Task: estimate the PBEsol result for ScIrGa (Pnma, no. 62).
Answer: energy of formation -0.85 eV/atom

Q: What does r²SCAN give for the Ir3Co2(10-11) surface (R-3m, no. 166) (9.2 Å film)?
A: The net moment is 0.98 μB/atom.

Q: What does PET-OMat-S (machine-learned potential) give for a neutral Co vacancy in V6MnCo (P4/mmm) (32-atom cell, from the pure elements)?
A: The defect formation energy is 3.28 eV.

Task: estimate the r²SCAN result for Rb2NaZrOF5 (I4mm, no. 107) (remark: doubtful).
Answer: hole mass (harmonic mean over directions) 3.775 m_e

Task: estimate the r²SCAN result for Sc3Hf5N8 (R-3m, no. 166).
Answer: energy of formation -2.14 eV/atom

Task: estimate the GAM result for the SrPdAuSi2(100) surface (I-4m2, no. 119) (8.7 Å film) (remark: doubtful: it includes the strain energy of another functional's geometry).
Answer: surface energy 0.80 J/m2

Task: estimate the HSE06 result for the Pd8Au(100) surface (I4/mmm, no. 139) (4.1 Å film).
Answer: work function 4.52 eV

Q: What does optB88-vdW give for the AuCu2Sn3(11-20) surface (R-3, no. 148) (7.3 Å film)?
A: The work function is 4.29 eV.

Q: What does MACE-MPA-0 (machine-learned potential) give for Rb4O8I3Cl (Imm2)?
A: The energy of formation is -0.96 eV/atom.

Q: What does r²SCAN+SOC give for the (100) surface of Zr2TaGe2 (P4/mbm) (3.5 Å film)?
A: The work function is 3.93 eV.

Q: What does r²SCAN give for the WTiO4(100) surface (P2_12_12, no. 18) (7.0 Å film)?
A: The work function is 5.25 eV.

Q: What does r²SCAN+rVV10 give for a sheet of Sb6S3Se2Te4 (Cm) (2 layers) (remark: doubtful)?
A: The ionization energy is 4.99 eV.